Computed values

Crystal; System; Functional; Remark; Result
clean InAs(001)-β2(2×4); "reaction AsH2C(CH3)3(g) → AsHC(CH3)3* + H* (dissociative adsorption; AsHC(CH3)3 goes to the In atom and H to the As atom) at a threefold atom at the trench's edge and the dimer atom that it bears (bare In and bare As), 2.96 nm² cell"; HSE06-D3(BJ)//r²SCAN+rVV10; r2SCAN+rVV10 missed its lab check on barriers; "Ea (relative to the adsorbed state) 1.18 eV; apparent activation energy (TS relative to the separated reactants) -0.11 eV; reverse reaction barrier 1.08 eV"
hydroxylated monoclinic HfO2(-111), with 2.3 terminal OH and 2.3 bridging OH per nm²; reaction W(CO)6 → W(CO)5* + CO (neutral ligand's displacement), 1.31 nm² cell; ωB97M-V//r²SCAN+rVV10; "not checked against measurements; a more strongly bound state lies off this path; the barrier may be largely the molecule's release from another site"; "Ea (relative to the adsorbed state) 1.49 eV; max(Ej − Ei) over all states i and later states j of the reaction path, including the desorbed state 1.49 eV"
a-Si2N2O; reaction Si-O + H2S → Si-SH + H-O of one molecule with one Si-O bond, one bond chosen as representative, 1.64 Å long, coordination 1 O + 3 N at the attacked Si and 2 Si at the leaving O, angle at that O 114°; PBE0-D3(BJ) on r²SCAN+rVV10 geometries; "barely checked against measurements; a learned potential made the glass; other bonds change too; probably about 0.2 eV too low, to judge by coupled cluster on molecules; the highest of 2 saddles; includes the molecule's move from another atom, where it may react more easily; the attacked bond doesn't fully break"; activation energy relative to the molecule's lowest-energy state next to the bond 2.10 eV
α-quartz SiO2(10-10) with a vicinal silanol density of 7.6 nm⁻²; "etch step (*O)2Si(OH)2 + H2O(g) → (*O)Si(OH)3 + *OH (H2O breaking the Si-O back bond, with a neighbouring group of the surface as the proton's relay; once the site has reacted with 1 H2O), supercell cross-section 1.31 nm²"; HSE06-D3(BJ)//r²SCAN+rVV10 with a ωB97M-V cluster correction; "r2SCAN+rVV10 missed its lab check on barriers; a higher saddle may lie on the way"; "forward barrier from the adsorbed state 1.79 eV; E(TS) − E(separated reactants) 1.20 eV; activation energy of the reverse reaction 1.14 eV"
Ge(111), with one H on each top Ge atom; "etch step (*Ge)GeF3 → *GeF + GeF2(g) (GeF2 leaving; once the site has reacted with 2 HF), 1.25 nm² cell"; RPBE//r²SCAN+rVV10; r2SCAN+rVV10 missed its lab check on barriers; "energy barrier 0.72 eV; max(E_later − E_earlier) over all pairs of states on the reaction pathway, desorption included 0.72 eV"
monolayer WSe2; etch step Cl2(g) → Cl (held as an anion, near the surface but with no covalent bond to it) + Cl (on 1 Se) (Cl2 breaking its Cl-Cl bond), supercell cross-section 1.51 nm²; HSE06-D3(BJ)//r²SCAN+rVV10; not checked against measurements; "forward barrier from the adsorbed state 1.38 eV; E(TS) − E(separated reactants) 1.04 eV; activation energy of the reverse reaction 0.26 eV"
AlN(10-10), outermost Al atoms each bonded to one NH2, outermost N atoms each bonded to one H; "reaction N-AlMe2* + NH2 → N-AlMe(NH2)* + Me (ligand's substitution by a radical; following N-H* + AlMe3 → N-AlMe2* + CH4; the grafted Al is bonded to one N and one NH2 of the surface), periodic surface cell, 0.93 nm²"; r²SCAN+rVV10; not checked against measurements; "Ea (relative to the adsorbed state) 0.94 eV; apparent activation energy (TS relative to the separated reactants) 0.57 eV; reverse reaction barrier relative to the adsorbed product state 2.06 eV"
amorphous InGaZnO4 with 6.9 OH/nm²; "reaction O-H* + O-WCl4* → (O)2WCl3* + HCl (later ligand exchange; following O-H* + WCl5 → O-WCl4* + HCl; the grafted W is bonded to one O and one OH of the surface), periodic surface cell, 1.16 nm²"; RPBE//r²SCAN+rVV10; "r2SCAN+rVV10 missed its lab check on barriers; may be largely strain; one patch of a glass that a learned potential made; other bonds change too; the initial surface has a lower form; the reference surface relaxed to a lower form; the saddle covers only part of the step; the starting fragment isn't quite the equation's"; activation barrier 0.28 eV
Si0.5Ge0.5(100) fully covered by OH–Si–Ge–H dimers, with the adsorbates on alternating sides of the row; etch step (*GeH)(*Si)2Si(OH) + HCl(g) → (*GeH)(*Si)2SiCl + H2O(g) (HCl replacing OH), initial coordination shell of Si: O at 1.66 Å, two Si at 2.35 and 2.36 Å, Ge at 2.47 Å, rupture of the 1.66 Å bond, supercell area 1.22 nm²; r²SCAN+rVV10; "this method missed its lab check on barriers; one random arrangement of the alloy"; "forward barrier from the adsorbed state 0.79 eV; E(TS) − E(separated reactants) 0.32 eV; activation energy of the reverse reaction starting from the adsorbed products 0.97 eV"
GaN(0001), with OH on three in four of the top Ga atoms and H2O on the rest; reaction O-H* + InMe3 → O-InMe2* + CH4 (first ligand exchange), 1.05 nm² cell; ωB97M-V//r²SCAN+rVV10; "r2SCAN+rVV10 missed its lab check on barriers; other bonds change too; the polar slab has an unscreened field"; "Ea (relative to the adsorbed state) 0.44 eV; apparent activation energy (TS relative to the separated reactants) -0.50 eV; reverse reaction barrier relative to the adsorbed product state 1.81 eV; max(Ej − Ei) over all states i and later states j of the reaction path, including the desorbed state 0.44 eV"
amorphous ZrF4; ligand transfer F* + AlCl(CH3)2 → Cl* + AlF(CH3)2, which hands Cl to a top Zr atom (originally bonded to 6 F), 1.39 nm^2 surface supercell; rev-vdW-DF2//r²SCAN+rVV10; "r2SCAN+rVV10 missed its lab check on barriers; a higher saddle may lie on the way; a lower path may exist; one site of one small amorphous model"; "activation energy Ea, referenced to the adsorbed state 0.42 eV; energy of the transition state relative to the isolated reactants -0.86 eV; activation energy of the reverse reaction, measured from the adsorbed products 0.36 eV"
F/Si(110) at a coverage of one F on every top-layer Si atom; etch step (*Si)(*SiF)2SiF + F2(g) → (*Si)(*SiF)SiF2 + *SiF2 (F2 breaking the Si-Si chain bond), supercell cross-section 1.25 nm²; HSE06-D3(BJ)//r²SCAN+rVV10 with a ωB97M-V cluster correction; "r2SCAN+rVV10 missed its lab check on barriers; a lower path may exist; for an etchant aimed at that atom, though a free one may go elsewhere"; "forward barrier from the adsorbed state 0.42 eV; E(TS) − E(separated reactants) 0.33 eV; overall activation energy (maximum energy increase from any state to any subsequent state) 0.42 eV"
clean InP(110); "reaction H2O(g) → OH* + H* (dissociative adsorption; OH goes to the In atom and H to the P atom) at two bonded surface atoms (bare In and bare P), 1.47 nm² cell"; r²SCAN+rVV10; this method missed its lab check on barriers; "forward barrier from the adsorbed state 1.42 eV; ΔE‡ relative to separated reactants 0.43 eV; reverse barrier from an intermediate 0.16 eV"
F/NH-terminated β-Si3N4(0001) (6.0 F/nm², 6.0 NH/nm²); ligand transfer F* + Hacac → acac* + HF, which hands acac to a top Si atom (originally bonded to 3 N and 1 F), 1.50 nm^2 surface supercell; HSE06-D3(BJ)//r²SCAN+rVV10; r2SCAN+rVV10 missed its lab check on barriers; "activation energy Ea, referenced to the adsorbed state 2.10 eV; energy of the transition state relative to the isolated reactants 1.56 eV; activation energy of the reverse reaction, measured from the adsorbed products 1.27 eV; largest cumulative energy rise from any state to a later one on the reaction and desorption pathway 2.10 eV"
bare GaAs(111)B surface in its (2×2) phase; reaction Si2H6(g) → SiH3* + SiH3* (dissociative adsorption) at two atoms of one trimer (bare As and bare As), periodic surface cell, 1.66 nm²; rev-vdW-DF2//r²SCAN+rVV10; r2SCAN+rVV10 missed its lab check on barriers; "Ea (relative to the adsorbed state) 1.80 eV; apparent activation energy (TS relative to the separated reactants) 1.45 eV; reverse reaction barrier 1.76 eV; overall activation energy, largest rise from any state to a later one 1.80 eV"
hydroxylated α-Al2O3(0001) with 5.1 terminal and 5.1 bridging OH per nm²; etch step *Al + *OH + HBr(g) → *Al-Br + H2O(g) (HBr turning OH into H2O), supercell cross-section 1.37 nm²; HSE06-D3(BJ)//r²SCAN+rVV10; "not checked against measurements; a barrierless path may exist; a higher saddle may lie on the way; other bonds change too; the saddle covers only a later part of the step"; "ΔE‡ relative to the initial state of the path 0.10 eV; E(TS) − E(separated reactants) -0.91 eV"